Calculated properties

Formula & System & Theory & Remark & Mean ICOHP of the intact back bonds to Hf before the modification (surface O bonded to 2 H of the added atoms) [eV] & Mean ICOHP of the intact back bonds to Hf after the modification (surface O bonded to 2 H of the added atoms) [eV] \\
\hline
fluorinated m-HfO$_2$(001), 7.6 bridging F nm⁻², after an uptake of 7.6 HF nm⁻² & 1.05 nm² cell & r2SCAN+rVV10 & a rebuilt layer, which a real surface needn't reach; from a provisional projection; the starting surface has a lower form & -7.05 & -3.02 \\